Relaxed structures from a DFT study of Pd on In's site in InAlP2 (P-4m2)

They can include metastable forms and reference structures, such as a clean host or a free molecule. Learned potentials proposed many of the starting structures, and made any amorphous part.

A periodic cell (Al12In11P24Pd, charge -1), relaxed in r2SCAN:
48
Lattice="-4.0164 -8.0328 -5.6938 4.0164 -8.0328 5.6938 -8.0328 4.0164 5.6938" pbc="T T T"
P -3.901 -6.247 -4.194
Al -2.081 -9.996 -2.854
Al -5.954 -6.102 -2.894
P -1.995 -12.077 -1.584
P -6.029 -4.067 -1.59
P -6.056 -8.049 -1.517
P -1.997 -8.016 -1.523
P -2.023 -4.02 -1.538
In -8.118 -3.98 -0.069
In -8.081 -7.985 0.01
In -4.021 -8.025 0
In 0.008 -8.048 0.022
In -4.045 -4.01 0.006
In -0.036 -3.889 0.057
P 0.004 -10.116 1.51
P -3.984 -10.049 1.522
P -8.088 -5.968 1.544
P -8.027 -1.989 1.531
P -4.03 -6.02 1.562
P 0.029 -6.012 1.567
P -4.044 -2.005 1.575
P -0.123 -1.812 1.57
Al -1.985 -10.079 2.826
Al 1.993 -10.057 2.839
Al -5.995 -10.013 2.797
Al -6.062 -5.984 2.835
Al -1.997 -6.047 2.843
Al -10.016 -2.005 2.855
Al -6.053 -1.952 2.854
Al -2.052 -2.033 2.894
P -6.165 -11.921 4.148
P -1.957 -8.064 4.121
P -6.005 -8.007 4.099
P -6.033 -3.978 4.135
P 2.169 -8.138 4.186
P -2.007 -4.055 4.157
P -6.072 0.073 4.151
In -7.996 -8.178 5.68
In 0.105 -8.06 5.666
In -3.985 -8.021 5.66
In -4.023 -4.009 5.693
In 0.033 -4.046 5.686
Pd -7.987 3.957 5.703
P -4.028 -6.024 7.221
P -4.01 -1.984 7.216
P 0.016 -6.04 7.252
Al -2.04 -5.927 8.554
Al -5.975 -2.095 8.576

A periodic cell (Al12In11P24Pd, charge -1, atomic moments summing to 1.2 μB), relaxed in r2SCAN:
48
Lattice="-4.0164 -8.0328 -5.6938 4.0164 -8.0328 5.6938 -8.0328 4.0164 5.6938" pbc="T T T"
Al -2.042 -10.03 -2.842
Al -5.998 -6.031 -2.845
Al -2.04 -6.028 -2.84
P -1.988 -12.063 -1.561
P -6.036 -8.028 -1.529
P -2.004 -8.031 -1.524
P -6.063 -4.019 -1.541
P -2.021 -4.003 -1.549
In 0.017 -12.152 0.027
In -3.989 -12.064 0
In -4.022 -8.038 0.017
In 0.009 -8.033 0.015
Pd -12.04 -4.009 0.01
In -8.159 -4.016 -0.044
In -4.036 -4.002 0.005
In -0.01 -3.912 0.029
P -0.001 -14.204 1.538
P 0.013 -10.07 1.548
P -8.063 -6.01 1.545
P 0.017 -5.997 1.548
P -8.06 -2.017 1.54
P -0.002 -1.851 1.531
P -4.011 -10.056 1.562
P -4.017 -6.02 1.563
P -4.009 -1.993 1.561
Al -6.047 -10.081 2.839
Al -1.993 -10.052 2.848
Al -6.046 -6.03 2.836
Al -1.989 -6.026 2.845
Al -6.043 -1.999 2.828
Al -1.977 -1.988 2.845
P -6.203 -12.061 4.142
P -6.026 -8.051 4.119
P -1.953 -8.037 4.138
P -6.032 -4.015 4.122
P -1.987 -4.014 4.132
P -6.056 0.014 4.122
P 2.19 -8.04 4.16
In -3.998 -8.051 5.663
In 0.128 -8.034 5.661
In -4.012 -4.014 5.668
In -4.048 0.019 5.681
P -4.015 -6.037 7.198
P 0.016 -6.035 7.246
P -4.02 -1.999 7.208
Al -5.998 -6.003 8.541
Al -2.022 -6.001 8.518
Al -5.999 -2.04 8.546

A periodic cell (Al12In11P24Pd, charge +1), relaxed in r2SCAN:
48
Lattice="-4.0164 -8.0328 -5.6938 4.0164 -8.0328 5.6938 -8.0328 4.0164 5.6938" pbc="T T T"
P -4.022 -6.227 -4.131
Al -1.997 -9.995 -2.808
Al -6.052 -6.056 -2.803
Al -1.998 -6.059 -2.8
P -1.99 -12.051 -1.554
P -6.043 -8.028 -1.5
P -2.007 -8.033 -1.478
P -6.092 -4.03 -1.535
P -2.051 -4.016 -1.54
Pd 0 -16.05 0.004
In -3.992 -12.051 0.004
In -8.185 -4.022 -0.013
In -4.064 -4.02 0.028
In -0.011 -3.905 -0.004
In -4.033 -8.042 0.053
P -8.068 -6.016 1.546
P -8.071 -2.01 1.528
P -0.004 -1.79 1.544
P -4.009 -10.07 1.587
P 0.019 -10.092 1.561
P -4.008 -6.025 1.582
P 0.038 -5.983 1.554
P -4.017 -1.995 1.555
Al -6.071 -10.039 2.803
Al -6.04 -6.023 2.832
Al -1.974 -6.011 2.845
Al -6.056 -2.007 2.821
Al -1.99 -10.062 2.861
Al -2.026 -1.959 2.873
P -6.272 -12.068 4.113
P -6.009 -8.051 4.111
P -1.902 -8.035 4.122
P 2.244 -8.044 4.13
P -6.034 -4.014 4.111
P -1.961 -3.997 4.115
P -6.068 0.014 4.104
In -3.966 -8.065 5.632
In -4.007 -4.007 5.626
In -7.994 -8.143 5.688
In 0.144 -8.035 5.692
In -7.999 -4.021 5.71
In -4.074 0.033 5.671
P -4.022 -6.04 7.146
P 0.007 -6.022 7.248
P -4.013 -1.996 7.17
Al -5.968 -6.065 8.501
Al -2.064 -6.044 8.468
Al -5.958 -1.984 8.506

A periodic cell (Al12In11P24Pd, charge +1, atomic moments summing to 1.2 μB), relaxed in r2SCAN:
48
Lattice="-4.0164 -8.0328 -5.6938 4.0164 -8.0328 5.6938 -8.0328 4.0164 5.6938" pbc="T T T"
Al -6.062 -6.064 -2.849
P -2.017 -12.027 -1.573
P -6.036 -4.039 -1.58
P -2.044 -4.031 -1.577
P -6.038 -8.032 -1.529
P -2.011 -8.036 -1.517
In -4.013 -12.041 -0.001
In -4.032 -8.044 0.032
In -8.053 -4.035 -0.008
In -4.04 -4.024 0.003
P -0.025 -14.233 1.489
P -8.018 -6.029 1.55
P -8.032 -2.021 1.534
P -4.025 -2.007 1.537
P 0.011 -1.822 1.478
P -4.031 -10.064 1.582
P 0.012 -10.062 1.565
P -4.007 -6.023 1.558
P 0.024 -5.99 1.558
Al -2.009 -10.049 2.848
Al -10.01 -5.978 2.836
Al -6.013 -6.03 2.847
Al -1.995 -6.011 2.841
Al -10.028 -2.057 2.833
Al -6.031 -2.021 2.839
Al -2.025 -1.955 2.83
Al -6.056 -10.055 2.868
P -6.007 -8.043 4.141
P -1.977 -8.028 4.122
P -6.015 -4.023 4.133
P -1.975 -3.988 4.103
P -6.025 -0.006 4.124
P -6.14 -12.076 4.222
P 2.104 -8.017 4.216
In -8.037 0.05 5.646
In -8.022 -8.08 5.664
In -3.99 -8.042 5.687
In 0.017 -8.023 5.704
Pd 4.005 -8.028 5.693
In -8.008 -4.012 5.692
In -3.993 -4.003 5.662
In -4.036 -0.001 5.7
P -4.016 -6.018 7.217
P -0.027 -6.009 7.249
P -4.01 -2.011 7.236
Al -5.992 -6.024 8.542
Al -2.045 -6.031 8.541
Al -5.989 -1.995 8.543

A periodic cell (Al12In11P24Pd, charge +3), relaxed in r2SCAN:
48
Lattice="-4.0164 -8.0328 -5.6938 4.0164 -8.0328 5.6938 -8.0328 4.0164 5.6938" pbc="T T T"
Al -6.079 -6.078 -2.849
P -2.013 -12.016 -1.566
P -2.065 -4.051 -1.558
P -6.06 -4.049 -1.584
P -6.036 -8.039 -1.541
P -2.028 -8.043 -1.512
In -4.006 -12.03 0.006
In -4.046 -8.04 0.035
In -8.053 -4.031 0.028
In -4.061 -4.042 0.013
P -0.019 -14.195 1.449
P 0.007 -1.846 1.445
P -8.018 -6.04 1.543
P -8.043 -2.013 1.538
P -4.025 -2.023 1.533
P -4.034 -10.068 1.606
P 0.017 -10.049 1.584
P -4.002 -6.035 1.57
P 0.036 -6.016 1.582
Al -6.076 -9.996 2.848
Al -9.99 -5.973 2.841
Al -6.004 -6.009 2.842
Al -1.985 -6.001 2.844
Al -10.027 -2.063 2.84
Al -6.03 -2.015 2.835
Al -2.039 -1.964 2.832
Al -2.003 -10.047 2.858
P -5.991 -8.018 4.143
P -1.944 -8.022 4.12
P -6.022 -4.015 4.13
P -1.966 -3.985 4.107
P -6.034 -0.013 4.127
P -6.221 -12.057 4.231
P 2.177 -8.035 4.225
In -8.005 -8.028 5.65
In -3.989 -4.003 5.645
In -8.046 -0.008 5.639
In -3.966 -8.044 5.677
In 0.022 -8.022 5.74
Pd 4.003 -8.033 5.691
In -8.007 -4.011 5.68
In -4.04 0.003 5.684
P -4.015 -6.02 7.212
P -0.032 -5.997 7.25
P -4.011 -2.009 7.221
Al -5.976 -6.076 8.53
Al -2.066 -6.062 8.538
Al -5.966 -1.959 8.532

A periodic cell (Al12In11P24Pd, charge -3), relaxed in r2SCAN:
48
Lattice="-4.0164 -8.0328 -5.6938 4.0164 -8.0328 5.6938 -8.0328 4.0164 5.6938" pbc="T T T"
Al -2.072 -10.058 -2.866
Al -5.924 -6.006 -2.884
Al -2.067 -5.999 -2.871
P -1.971 -12.071 -1.552
P -1.995 -8.026 -1.553
P -6.009 -8.024 -1.55
P -6.014 -4.009 -1.536
P -1.972 -3.99 -1.542
In -8.125 -4.012 -0.065
In -3.972 -12.076 0.007
In -8.023 -8.032 0.003
In -3.999 -8.039 -0.001
In -0.001 -8.028 0.014
Pd -12.014 -4.017 0.005
In -3.99 -3.987 -0.002
In 0.008 -12.15 0.083
In 0.008 -3.908 0.085
P 0.025 -14.203 1.501
P 0.02 -1.855 1.505
P -4.001 -10.047 1.557
P 0.023 -10.038 1.557
P -8.048 -6.011 1.551
P -4.016 -6.016 1.56
P 0.007 -6.017 1.56
P -8.039 -2.019 1.557
P -3.989 -1.99 1.572
Al -6.042 -6.043 2.85
Al -6.019 -1.989 2.845
Al -1.913 -2.005 2.815
Al -6.016 -10.126 2.89
Al -1.982 -10.042 2.852
Al 2.017 -9.956 2.915
Al 2.007 -6.107 2.909
Al -1.994 -6.035 2.859
P -6.033 -8.057 4.144
P -6.011 -4.019 4.141
P -6.161 -12.058 4.202
P -1.992 -8.037 4.159
P 2.189 -8.029 4.231
P -1.991 -4.02 4.15
P -6.03 0.016 4.15
In 0.13 -8.027 5.64
In -4.015 -8.033 5.705
In -3.995 -4.025 5.714
P -4.006 -6.028 7.265
P 0.039 -6.045 7.258
P -4.016 -2.009 7.254
Al -1.972 -5.956 8.579

A periodic cell (Al12In11P24Pd, charge -2, atomic moments summing to 0.6 μB), relaxed in r2SCAN with forces of up to 0.14 eV/Å left:
48
Lattice="-4.0164 -8.0328 -5.6938 4.0164 -8.0328 5.6938 -8.0328 4.0164 5.6938" pbc="T T T"
Al -2.069 -10.023 -2.861
Al -5.956 -6.051 -2.889
Al -2.034 -6.011 -2.864
P -1.99 -12.068 -1.573
P -6.013 -4.031 -1.572
P -2.005 -3.996 -1.554
P -6.043 -8.033 -1.534
P -1.997 -8.017 -1.542
In -8.107 -3.994 -0.077
In 0.014 -12.181 0.027
In -8.06 -8.007 0.007
In -4.015 -8.028 -0.008
In -0.001 -8.029 0.017
In -4.017 -3.994 -0.002
In -0.017 -3.88 0.054
P 0.046 -14.248 1.503
P 0.008 -10.081 1.522
P -4 -10.043 1.53
P -8.066 -5.985 1.543
P 0.005 -5.994 1.549
P -8.039 -2.002 1.537
P -0.039 -1.824 1.544
P -4.028 -6.016 1.554
P -4.022 -1.99 1.567
Al -6.009 -10.079 2.842
Al -1.991 -10.056 2.83
Al -6.056 -6.013 2.839
Al -2.003 -6.037 2.845
Al -6.043 -1.97 2.844
Al -1.986 -2.008 2.847
Al 1.998 -9.991 2.869
Al 2.014 -6.1 2.885
P -6.028 -8.035 4.113
P -1.994 -8.047 4.133
P -6.029 -3.996 4.135
P -2.004 -4.03 4.143
P -6.052 0.048 4.14
P -6.14 -12 4.173
P 2.14 -8.062 4.197
In 0.094 -8.037 5.643
In -4.015 -8.02 5.679
In -4.013 -4.007 5.697
In 0.031 -4.041 5.687
Pd -8.004 3.982 5.697
P -4.02 -6.015 7.237
P 0.019 -6.04 7.246
P -4.02 -1.994 7.237
Al -2.005 -5.935 8.558

A periodic cell (Al12In11P24Pd, atomic moments summing to 0.6 μB), relaxed in r2SCAN with forces of up to 0.11 eV/Å left:
48
Lattice="-4.0164 -8.0328 -5.6938 4.0164 -8.0328 5.6938 -8.0328 4.0164 5.6938" pbc="T T T"
P -3.977 -6.246 -4.162
Al -2.029 -9.998 -2.825
Al -6.013 -6.078 -2.846
P -1.994 -12.064 -1.568
P -6.056 -4.045 -1.564
P -6.054 -8.037 -1.506
P -2.002 -8.026 -1.498
P -2.042 -4.021 -1.549
In -3.989 -12.064 -0.001
In -4.029 -8.029 0.025
Pd -12.02 -4.055 0.016
In -8.144 -4.002 -0.044
In -4.053 -4.014 0.016
In -0.025 -3.895 0.016
P -3.995 -10.055 1.549
P 0.018 -10.106 1.536
P -8.073 -5.991 1.547
P -8.046 -2 1.528
P -4.018 -6.02 1.572
P 0.026 -5.988 1.557
P -4.032 -1.997 1.564
P -0.058 -1.804 1.575
Al -1.987 -10.07 2.838
Al -6.027 -10.032 2.8
Al -6.049 -6.004 2.837
Al -1.989 -6.031 2.847
Al -6.054 -1.98 2.84
Al -10.024 -2.034 2.866
Al -2.043 -1.993 2.887
P -6.199 -11.996 4.129
P -1.934 -8.053 4.122
P -6.008 -8.032 4.106
P -6.033 -3.996 4.126
P -1.985 -4.025 4.137
P -6.066 0.045 4.129
P 2.194 -8.079 4.163
In -3.978 -8.039 5.649
In -7.998 -8.164 5.681
In 0.117 -8.044 5.676
In -8.011 -4.024 5.716
In -4.015 -4.004 5.663
In -4.069 0.038 5.695
P -4.018 -6.027 7.188
P 0.01 -6.033 7.246
P -4.013 -1.991 7.202
Al -5.996 -6.043 8.521
Al -2.044 -5.982 8.514
Al -5.976 -2.039 8.541

A periodic cell (Al12In11P24Pd, atomic moments summing to 1.8 μB), relaxed in r2SCAN:
48
Lattice="-4.0164 -8.0328 -5.6938 4.0164 -8.0328 5.6938 -8.0328 4.0164 5.6938" pbc="T T T"
Al -6.021 -6.046 -2.874
P -2.008 -12.032 -1.567
P -6.028 -8.038 -1.558
P -2.015 -8.039 -1.55
P -6.039 -4.033 -1.572
P -2.029 -4.036 -1.57
In -4.007 -12.048 0
In -4.027 -8.043 0.009
In -8.068 -4.024 -0.013
In -4.031 -4.02 -0.005
Pd -0.002 0 0.005
P -0.013 -14.151 1.461
P -8.031 -6.027 1.542
P -8.036 -2.015 1.54
P -4.023 -2.011 1.545
P -0.005 -1.912 1.459
P -4.027 -10.054 1.574
P 0.015 -10.04 1.569
P -4.006 -6.025 1.551
P 0.024 -6.021 1.565
Al -2.004 -10.045 2.85
Al -10.053 -6.005 2.81
Al -6.02 -6.024 2.836
Al -1.992 -6.023 2.846
Al -10.061 -2.035 2.812
Al -6.031 -2.013 2.839
Al -1.998 -1.989 2.814
Al -6.048 -10.052 2.875
P -6.011 -8.027 4.136
P -1.982 -8.032 4.139
P -6.02 -4.02 4.132
P -1.988 -4.003 4.119
P -6.031 -0.005 4.131
P -6.147 -12.051 4.219
P 2.119 -8.028 4.225
In -8.021 -8.046 5.685
In -3.999 -8.033 5.693
In 0.036 -8.024 5.705
In -8.027 -4.017 5.688
In -4.003 -4.006 5.678
In -8.039 0.015 5.68
In -4.023 0.001 5.685
P -4.018 -6.017 7.235
P -4.01 -2.004 7.239
P -0.021 -6.011 7.26
Al -5.999 -6.014 8.567
Al -2.04 -6.012 8.564
Al -5.992 -2.016 8.566

A periodic cell (Al12In11P24Pd, charge +2, atomic moments summing to 0.6 μB), relaxed in r2SCAN:
48
Lattice="-4.0164 -8.0328 -5.6938 4.0164 -8.0328 5.6938 -8.0328 4.0164 5.6938" pbc="T T T"
Al -6.07 -6.066 -2.829
P -2.004 -12.03 -1.56
P -6.073 -4.04 -1.562
P -2.06 -4.038 -1.553
P -6.036 -8.032 -1.524
P -2.017 -8.04 -1.5
In -4.002 -12.039 0.004
In -4.038 -8.044 0.045
In -8.109 -4.027 0.012
In -4.063 -4.03 0.021
P -0.013 -14.224 1.499
P -8.039 -6.031 1.543
P -8.056 -2.009 1.531
P -4.025 -2.008 1.544
P -0.002 -1.826 1.486
P -4.021 -10.069 1.595
P 0.018 -10.067 1.576
P -4.003 -6.028 1.57
P 0.039 -6 1.568
Al -6.07 -10.017 2.83
Al -6.018 -6.017 2.834
Al -1.98 -6.004 2.842
Al -6.044 -2.017 2.829
Al -1.999 -10.055 2.859
Al -10.007 -5.975 2.857
Al -10.026 -2.057 2.863
Al -2.038 -1.959 2.851
P -5.998 -8.032 4.126
P -1.925 -8.026 4.117
P -6.026 -4.018 4.121
P -1.963 -3.99 4.109
P -6.047 -0.005 4.115
P -6.241 -12.063 4.179
P 2.202 -8.036 4.182
In -3.998 -4.003 5.635
In -7.999 -8.075 5.664
In -3.966 -8.052 5.655
In 0.071 -8.028 5.72
Pd 4.006 -8.026 5.693
In -8.003 -4.018 5.694
In -8.044 0.042 5.657
In -4.053 0.015 5.675
P -4.021 -6.027 7.18
P -4.008 -2.002 7.198
P -0.019 -6.007 7.252
Al -5.973 -6.074 8.517
Al -2.071 -6.059 8.505
Al -5.96 -1.966 8.519

A periodic cell (Al24In23P48Pd, charge -1, atomic moments summing to 1.2 μB), relaxed in r2SCAN:
96
Lattice="0 8.0328 11.3876 8.0328 -12.0491 0 8.0328 12.0491 0" pbc="T T T"
In 8.034 -8.167 0.039
In 4.003 -4.002 0
In 8.034 -4.039 0.009
In 12.065 -4.002 0.002
Pd 0.027 -0.002 0.01
In 8.034 4.046 0.002
In 8.035 8.17 0.037
P 8.021 -10.211 1.544
P 8.031 -6.074 1.536
P 3.992 -1.99 1.543
P 8.03 -2.008 1.546
P 12.068 -1.991 1.546
P 3.994 1.991 1.543
P 8.031 2.018 1.546
P 12.068 1.995 1.544
P 4.019 6.023 1.541
P 12.048 6.024 1.541
P 8.033 6.074 1.535
P 8.023 10.207 1.545
Al 6.024 -6.03 2.84
Al 10.038 -6.032 2.837
Al 6.006 -2 2.829
Al 10.051 -2 2.831
Al 1.972 1.984 2.838
Al 6.007 2.007 2.83
Al 10.052 2.01 2.831
Al 14.082 1.988 2.847
Al 6.028 6.031 2.84
Al 10.036 6.032 2.84
Al 6.052 10.058 2.849
Al 10.003 10.062 2.841
P 6.02 -4.012 4.126
P 10.049 -4.015 4.124
P 6.021 0.005 4.136
P 10.045 0.007 4.135
P 2.009 4.008 4.13
P 6.025 4.017 4.135
P 10.045 4.02 4.14
P 14.055 4.012 4.137
P 6.028 8.033 4.141
P 10.037 8.039 4.136
P 2.018 -0.004 4.171
P 14.049 -0.002 4.172
In 8.034 -8.037 5.68
In 8.035 -4.012 5.676
In 4.024 -0.005 5.714
In 8.033 0.009 5.68
In 12.044 0.001 5.709
In 4.013 4.016 5.693
In 8.033 4.022 5.693
In 12.055 4.022 5.702
In 4.02 8.036 5.692
In 8.034 8.031 5.694
In 12.046 8.036 5.69
In 8.033 12.042 5.707
P 8.033 -6.028 7.212
P 8.034 -1.999 7.214
P 8.032 2.012 7.245
P 4.014 6.026 7.242
P 8.033 14.059 7.249
P 4.02 2.011 7.257
P 12.043 2.013 7.258
P 8.034 6.027 7.253
P 12.058 6.035 7.252
P 4.009 10.038 7.251
P 8.034 10.03 7.259
P 12.064 10.03 7.258
Al 10.02 -2.043 8.541
Al 6.017 6.031 8.547
Al 10.047 6.032 8.55
Al 1.989 6.058 8.537
Al 14.084 6.064 8.549
Al 6.016 10.034 8.548
Al 10.049 10.032 8.55
Al 6.054 -2.045 8.553
Al 6.029 1.999 8.557
Al 10.033 1.998 8.558
Al 6.027 14.073 8.554
Al 10.037 14.073 8.555
P 6.043 -0.02 9.837
P 10.025 -0.022 9.836
P 1.996 4.04 9.837
P 6.027 4.016 9.842
P 10.043 4.017 9.842
P 14.074 4.04 9.838
P 1.84 8.032 9.833
P 6.023 12.053 9.837
P 10.045 12.051 9.836
P 5.988 8.033 9.851
P 10.08 8.033 9.856
P 14.249 8.034 9.865
In 3.885 8.034 11.34
In 12.18 8.034 11.346
In 8.032 8.037 11.374
In 4.002 12.036 11.386
In 12.065 12.038 11.385

A periodic cell (Al24In23P48Pd, charge +1), relaxed in r2SCAN:
96
Lattice="0 8.0328 11.3876 8.0328 -12.0491 0 8.0328 12.0491 0" pbc="T T T"
In 8.038 -8.177 0.013
In 4.01 -4.009 -0.001
In 8.033 -4.047 0.003
In 12.055 -4.009 0.002
Pd 0.022 -0.001 0.013
In 4.009 4.011 0
In 12.062 4.014 0
In 8.034 8.182 0.004
P 8.031 -6.104 1.53
P 3.989 -1.993 1.54
P 8.029 -2.011 1.537
P 12.071 -1.995 1.544
P 3.992 1.996 1.543
P 8.032 2.035 1.546
P 12.07 2 1.543
P 4.021 6.023 1.542
P 12.045 6.025 1.543
P 8.031 6.109 1.532
P 8.016 -10.26 1.571
P 8.019 10.254 1.565
Al 6.02 -6.042 2.829
Al 10.042 -6.043 2.825
Al 6.012 -1.995 2.825
Al 10.044 -1.996 2.824
Al 6.011 2.017 2.835
Al 10.049 2.018 2.835
Al 6.024 6.048 2.837
Al 10.037 6.046 2.837
Al 2.014 1.956 2.875
Al 14.039 1.959 2.885
Al 6.011 10.084 2.882
Al 10.045 10.087 2.874
P 6.015 -4.017 4.106
P 10.054 -4.02 4.102
P 6.013 0.008 4.13
P 10.052 0.009 4.128
P 2.005 3.997 4.121
P 6.025 4.035 4.134
P 10.044 4.034 4.139
P 14.056 3.999 4.128
P 6.039 8.048 4.14
P 10.023 8.053 4.134
P 2.026 -0.01 4.217
P 14.035 -0.008 4.218
In 8.035 -4.008 5.636
In 8.033 0.04 5.65
In 4.054 0 5.744
In 12.012 0.008 5.738
In 4.014 4.01 5.692
In 8.033 4.025 5.695
In 12.051 4.011 5.7
In 4.012 8.044 5.675
In 8.032 8.031 5.708
In 12.052 8.042 5.673
In 8.03 12.039 5.743
In 8.032 16.032 5.664
P 8.032 -6.033 7.168
P 8.036 -1.987 7.167
P 8.032 2.013 7.242
P 4.002 6.041 7.238
P 4.023 2.018 7.27
P 12.042 2.019 7.276
P 8.032 6.028 7.261
P 12.068 6.047 7.251
P 3.996 10.024 7.267
P 8.033 10.018 7.278
P 12.076 10.009 7.275
P 8.034 14.065 7.26
Al 6.09 -1.996 8.514
Al 9.989 -1.998 8.503
Al 1.961 6.018 8.495
Al 6.008 6.026 8.547
Al 14.111 6.025 8.506
Al 6.036 2.009 8.555
Al 10.026 2.009 8.557
Al 10.05 6.028 8.55
Al 6.01 10.039 8.56
Al 10.054 10.035 8.562
Al 6.028 14.07 8.558
Al 10.037 14.069 8.559
P 6.042 -0.018 9.84
P 10.03 -0.022 9.837
P 2.001 4.047 9.836
P 6.024 4.018 9.843
P 10.044 4.018 9.845
P 14.066 4.048 9.837
P 1.772 8.033 9.808
P 14.313 8.04 9.84
P 6.019 12.056 9.842
P 10.051 12.053 9.841
P 5.959 8.032 9.851
P 10.105 8.03 9.858
In 3.872 8.035 11.366
In 8.028 8.044 11.375
In 12.189 8.034 11.372
In 8.035 12.095 11.382

A periodic cell (Al24In23P48Pd, charge -3), relaxed in r2SCAN:
96
Lattice="0 8.0328 11.3876 8.0328 -12.0491 0 8.0328 12.0491 0" pbc="T T T"
In 3.995 -3.994 0.005
In 8.035 -4.022 0.019
In 12.075 -3.995 0.007
Pd 0.012 0.007 0.003
In 3.997 3.999 0.003
In 8.034 4.021 0.012
In 12.069 3.997 0.003
In 8.03 -8.146 0.077
In 8.033 8.149 0.079
P 8.032 -10.188 1.487
P 3.992 1.989 1.548
P 12.074 1.989 1.549
P 4.017 6.024 1.549
P 12.05 6.024 1.546
P 8.035 10.195 1.484
P 8.031 -6.026 1.558
P 3.99 -1.988 1.55
P 8.033 -2 1.562
P 12.076 -1.988 1.552
P 8.032 1.997 1.553
P 8.035 6.024 1.553
Al 5.998 -2.002 2.837
Al 10.066 -2 2.837
Al 1.922 2.013 2.799
Al 6.002 1.997 2.83
Al 10.062 2.002 2.829
Al 14.142 2.018 2.802
Al 6.112 10.039 2.804
Al 9.954 10.039 2.802
Al 6.026 -6.016 2.859
Al 10.037 -6.017 2.857
Al 6.03 6.017 2.852
Al 10.037 6.018 2.851
P 10.045 -4.004 4.149
P 2.002 0.003 4.124
P 6.025 0.001 4.149
P 10.044 0.006 4.148
P 14.068 0.007 4.128
P 2.009 4.02 4.143
P 6.022 3.999 4.145
P 10.049 4.005 4.145
P 14.061 4.023 4.148
P 6.024 8.025 4.143
P 10.047 8.026 4.143
P 6.026 -4.004 4.151
In 8.036 -8.008 5.704
In 8.036 -4.018 5.719
In 3.987 -0.009 5.687
In 8.035 -0.021 5.712
In 12.081 -0.01 5.686
In 4.008 4.03 5.701
In 8.035 4.017 5.697
In 12.062 4.032 5.707
In 4.029 8.03 5.708
In 8.034 8.032 5.687
In 12.04 8.029 5.711
In 8.036 12.05 5.679
P 4.018 2.006 7.247
P 12.047 2.005 7.248
P 4.011 10.044 7.248
P 8.033 10.041 7.248
P 8.033 14.056 7.248
P 8.034 -6.023 7.266
P 8.032 -2.012 7.263
P 8.034 2.01 7.254
P 4.017 6.022 7.258
P 8.035 6.025 7.254
P 12.052 6.025 7.264
P 12.053 10.045 7.251
Al 6.018 10.03 8.542
Al 10.045 10.029 8.544
Al 6.023 -2.093 8.599
Al 10.039 -2.09 8.598
Al 6.021 1.99 8.562
Al 10.042 1.987 8.565
Al 6.019 6.037 8.552
Al 10.047 6.036 8.555
Al 2.008 6.104 8.598
Al 14.061 6.107 8.602
Al 6.025 14.076 8.558
Al 10.038 14.079 8.557
P 6.045 -0.019 9.842
P 10.019 -0.02 9.846
P 1.987 4.034 9.846
P 6.028 4.016 9.845
P 10.043 4.015 9.846
P 14.082 4.033 9.845
P 6.026 12.049 9.84
P 10.041 12.05 9.838
P 1.847 8.03 9.905
P 6.011 8.036 9.853
P 10.059 8.035 9.855
P 14.231 8.032 9.911
In 3.884 8.033 11.322
In 12.184 8.033 11.321
In 8.035 8.031 11.37

A periodic cell (Al24In23P48Pd, charge -2, atomic moments summing to 0.6 μB), relaxed in r2SCAN:
96
Lattice="0 8.0328 11.3876 8.0328 -12.0491 0 8.0328 12.0491 0" pbc="T T T"
In 8.046 -8.193 0.045
In 3.993 -3.998 0.003
In 8.031 -4.043 0.014
In 12.063 -4.002 0.005
In 8.036 4.038 0.004
Pd 8.052 12.028 0.025
In 8.019 8.188 0.051
P 8.065 -10.245 1.521
P 8.033 -6.08 1.536
P 3.989 -1.988 1.544
P 4.011 1.99 1.546
P 8.035 2.005 1.543
P 12.073 1.98 1.542
P 4.015 6.019 1.544
P 12.05 6.018 1.539
P 8.029 6.068 1.533
P 8.002 10.227 1.54
P 8.024 -2.013 1.555
P 12.056 -1.995 1.551
Al 6.027 -6.036 2.843
Al 10.036 -6.035 2.845
Al 5.996 -2.007 2.835
Al 10.048 -2.009 2.838
Al 1.976 1.993 2.828
Al 6.015 2 2.833
Al 10.058 1.999 2.824
Al 14.12 1.976 2.81
Al 6.026 6.021 2.844
Al 10.034 6.028 2.836
Al 6.054 10.042 2.839
Al 9.978 10.064 2.82
P 6.023 -4.018 4.135
P 10.038 -4.02 4.137
P 6.026 -0.001 4.145
P 10.038 0.002 4.141
P 2.015 4.009 4.142
P 6.027 4.006 4.139
P 10.042 4.009 4.127
P 14.068 3.998 4.126
P 6.017 8.021 4.145
P 10.038 8.036 4.128
P 2.021 0 4.157
P 14.055 -0.003 4.155
In 8.036 -8.019 5.694
In 8.03 -4.022 5.702
In 4.012 -0.011 5.71
In 8.032 -0.016 5.704
In 12.057 -0.003 5.695
In 4.016 4.024 5.703
In 8.038 4.015 5.691
In 12.057 4.017 5.68
In 4.016 8.026 5.702
In 8.034 8.03 5.685
In 12.038 8.029 5.693
In 8.037 12.048 5.69
P 8.025 -6.027 7.247
P 8.036 -2.017 7.246
P 8.032 2.008 7.248
P 12.043 2.01 7.245
P 8.028 6.022 7.244
P 12.038 6.015 7.234
P 4.022 10.042 7.238
P 8.038 10.036 7.245
P 8.032 14.059 7.247
P 4.019 2.007 7.257
P 4.007 6.025 7.258
P 12.06 10.029 7.253
Al 6.017 6.028 8.549
Al 10.038 6.028 8.543
Al 6.026 10.031 8.54
Al 10.047 10.028 8.544
Al 6.035 -2.102 8.582
Al 10.051 -2.07 8.56
Al 6.026 1.984 8.563
Al 10.038 1.993 8.557
Al 1.991 6.105 8.582
Al 14.042 6.083 8.562
Al 6.023 14.074 8.551
Al 10.034 14.081 8.559
P 6.048 -0.04 9.837
P 10.034 -0.024 9.831
P 1.983 4.048 9.843
P 6.023 4.008 9.846
P 10.038 4.012 9.842
P 14.066 4.037 9.835
P 6.015 8.032 9.844
P 10.055 8.027 9.845
P 6.028 12.051 9.834
P 10.046 12.051 9.836
P 14.196 8 9.89
P 1.882 8.059 9.885
In 3.912 8.037 11.326
In 12.158 8.019 11.324
In 8.034 8.026 11.369
In 4.006 12.03 11.386
In 12.071 12.024 11.386
